First-principles data

formula	symmetry	theory	net moment [μB per atom]
monoclinic FeP2O7	#14	r2SCAN+U	0.60
SrCoAs2	P4/nmm	r2SCAN	0.00
monoclinic PbCrSeO6	#5	r2SCAN	0.00
tetragonal calcium nickel rhodium arsenide (Ca2Ni3RhAs4)	#115	r2SCAN	0.00
Rb2HgNp2Se6	C2/m	r2SCAN+rVV10	0.00
monoclinic copper aluminum sulfide (Cu3Al14S24)	#8	r2SCAN	0.00
cubic strontium mercury fluoride (SrHg4F12)	#204	r2SCAN	0.03
orthorhombic La-Y-Sc compound LaYSc4	#63	r2SCAN	0.00